Computed values

Within HSE06, Mg3CdO4 [C2/m, monoclinic] is found to have a calculated Eg (direct) of 4.402 eV. Within r2SCAN, Ga4BAs5 [I-4m2, tetragonal] (uniaxial strain ∥ [100]: -1%) is found to have a calculated Eg (direct) of 0.747 eV.